* triclinic Cs2Li2Al3Cl13 (P1): HISS calculated band gap by HISS 7.43 eV, calculated excess of the least direct gap over the band gap by HISS 0.03 eV
* monoclinic NiP2 (C2/c): r2SCANh calculated band gap 1.14 eV; vs measured: band gap = 0.5 eV (monoclinic, polycrystal, thermal gap extrapolated to 0 K, resistivity vs temperature)
* LaVO4 (P6222): r2SCAN density 3.93 g/cm³, cohesive energy 6.55 eV/atom
* monoclinic Fe2SbF9 (C2): PBE density 3.89 g/cm³, energy above competing phases 55 meV/atom, cohesive energy 4.10 eV/atom
* trigonal Ti3Ru4Rh2Sb3 (P-3m1): r2SCAN volume 15.7 Å³ per atom
* orthorhombic Li4BN2H (Immm), no spin: r2SCAN shear modulus 46 GPa, Young's modulus 111 GPa
* Cs2AgTaSe4 (Imm2): r2SCAN+rVV10 formation energy -1.12 eV per atom
* monoclinic MnRh3S6 (P21): r2SCAN+rVV10 (remark: the magnetic order is undecided) magnetic moment 0.00 μB per atom
* cubic KCuBr2 (Pa-3), no spin: r2SCAN density 3.30 g/cm³, cohesive energy 2.98 eV/atom
* cubic LaAuSe2 (Pa-3): r2SCAN+rVV10 formation energy -1.44 eV per atom
* cubic Ba2PdWO6 (Fm-3m): r2SCAN+U density 7.77 g/cm³
* orthorhombic BaSbF (Pnma): r2SCAN+rVV10 magnetic moment 0.00 μB per atom
* monoclinic CuCrVO5 (C2/c): r2SCAN+U formation energy -1.96 eV per atom
* orthorhombic La2ZrS5 (Pbam): HSE06 calculated least direct gap 0.93 eV
* Li2Pd2PtO7 (C2/m): DD-r2SCANH with spin-orbit coupling excess of the least direct gap over the band gap by DD-r2SCANH 0.14 eV
* monoclinic ThCI (C2/m): r2SCAN magnetic moment 0.00 μB per atom
* ZrSeS2 (P21/m): DD-r2SCANH with spin-orbit coupling calculated band gap 1.52 eV
* orthorhombic MgMnTe2 (Pna21): r2SCAN+rVV10 density 4.31 g/cm³, energy above competing phases 14 meV/atom, cohesive energy 3.35 eV/atom
* NaBF4 (P212121): r2SCAN magnetic moment 0.00 μB per atom
* cubic Fe2RhSn (F-43m): PBE volume 14.5 Å³ per atom
* rhombohedral Li4Pt3O8 (R-3m): r2SCAN Bader charge of O -1.04 e
* cubic IrBe (Pm-3m): PBE density 15.23 g/cm³, cohesive energy 6.09 eV/atom, states at Fermi level 0.60 per eV per atom
* rhombohedral La2Zn8Al9 (R-3m): r2SCAN volume 17.5 Å³ per atom
* tetragonal In2TiBr6 (P4/mnc): HSE06 calculated band gap 1.69 eV
* cubic Sc2ZnIn (Fm-3m): r2SCAN shear modulus 38 GPa, Young's modulus 98 GPa
* monoclinic LiNiFe3O6 (C2): r2SCAN+U calculated least direct gap 2.31 eV
* Be11C4N2 (R-3m): r2SCAN+rVV10 volume 7.1 Å³ per atom
* triclinic FeSb2O6 (P1): r2SCAN+U formation energy -1.53 eV per atom
* trigonal KPb3(B3O6)(SO4)2 (P3): r2SCAN+rVV10 calculated band gap 4.41 eV
* cubic CeEuAl2O6 (Fm-3m): PBE calculated band gap 0.00 eV
* EuTi2NbN4 (P63/mmc): the learned potential PET-OMATPES, at its own relaxed structure and not DFT's volume in a learned potential, at its own relaxed structure 11.11 Å³ per atom, formation energy in a learned potential, at its own relaxed structures -1.561 eV per atom, energy above rivals in a learned potential, at its own relaxed structures 52 meV per atom
* tetragonal NaBaAs (P4/nmm): r2SCAN density 4.30 g/cm³, energy above competing phases 22 meV/atom, cohesive energy 3.05 eV/atom